DFT results

We ran DFT-HSE06 on Zr₃TeCl₇ (P3m1, #156) and found that its calculated Eg is 1.17 eV.

We ran DFT-HSE06 on RbAgBe2F6 (C2/c) and found that its calculated Eg is 5.30 eV.

When RhZn2 (Pnma) is calculated with DFT-r2SCAN, the calculated Eg is 0.00 eV.

When Li₂LaCeSe₄ (P2/m, #10) is calculated with DFT-HSE06, the calculated Eg is 2.36 eV.

We ran DFT-HSE06 on RbHCl2 (R-3m) and found that its calculated Eg is 6.55 eV.

We ran DFT-HSE06 on RuRh₂Pt₂ (Immm, #71) and found that its calculated Eg is 0.00 eV.

When Sc₃Rh₄Si₄ (Immm, #71) is calculated with DFT-r2SCAN, the calculated Eg is 0.00 eV.

When LiAgP₂S₆ (C2/c, #15) is calculated with DFT-HSE06, the calculated Eg is 2.70 eV.

We ran DFT-HSE06 on Gd2Hf2O7 (C2/m) and found that its calculated Eg is 5.72 eV.

When alarsite (aluminum orthoarsenate) is calculated with GW (G0W0 from r2SCAN), the calculated Eg is 8.01 eV.

We ran DFT-HSE06 on NaCuTe (P4/nmm, #129) and found that its calculated Eg is 1.68 eV.

We ran DFT-HSE06 on C16H12Cl2HgN4O2 (P-1) and found that its calculated Eg is 2.85 eV.

We ran DFT-HSE06 on Ca3Si2As4 (C2/c) and found that its calculated Eg is 1.43 eV.

When BaNiCo3O8 (R-3m) is calculated with DFT-HSE06, the calculated Eg is 1.01 eV.

We ran DFT-r2SCAN on Na₂In₂S₃ (C2/m, #12) and found that its calculated Eg is 1.92 eV.

We ran DFT-HSE06 on Sr₃InAlO₆ (R3̄c, #167) and found that its calculated Eg is 4.46 eV.

When KBrO2F2 (Cmcm) is calculated with DFT-HSE06, the calculated Eg is 5.97 eV.

When BiSc₄TeSe₂ (P2/m, #10) is calculated with DFT-r2SCAN, the calculated Eg is 0.00 eV.

When NiGaTeO6 (P-31c) is calculated with DFT-HSE06, the calculated Eg is 0.98 eV.

When YMnInTe₃ (Pnma, #62) is calculated with r2SCAN+rVV10, the calculated Eg is 1.09 eV.

When LaFe₂SnO₆ (P1, #1) is calculated with DFT-HSE06, the calculated Eg is 1.74 eV.

We ran DFT-HSE06 on Rb₂LiAmCl₆ (Fm3̄m, #225) and found that its calculated Eg is 2.98 eV.

We ran DFT-r2SCAN on Zr₅Co₂Ni (I4/mcm, #140) and found that its calculated Eg is 0.00 eV.

We ran DFT-HSE06 on KBa₄Ti₅O₁₄F (P4/mmm, #123) and found that its calculated Eg is 2.56 eV.

We ran DFT-HSE06 on KCdMnCl6 (C2/c) and found that its calculated Eg is 1.91 eV.

When InGaAl2S6 (C2/c) is calculated with DFT-r2SCAN, the calculated Eg is 1.84 eV.

When TaNbCSe₂ (P3m1, #156) is calculated with DFT-HSE06, the calculated Eg is 0.00 eV.

When CuNi₂SeS₂ (Cmc2₁, #36) is calculated with DFT-r2SCAN, the calculated Eg is 0.00 eV.

When MgRuIrSi (F4̄3m, #216) is calculated with DFT-r2SCAN, the calculated Eg is 0.00 eV.

We ran DFT-r2SCAN on Rb₃Y₃NpO₈ (R3̄m, #166) and found that its calculated Eg is 1.39 eV.

When lutetium cobalt oxide perovskite is calculated with DFT-HSE06, the calculated Eg is 3.23 eV.

When Fr₄ZnP₂ (R3̄m, #166) is calculated with DFT-HSE06, the calculated Eg is 1.02 eV.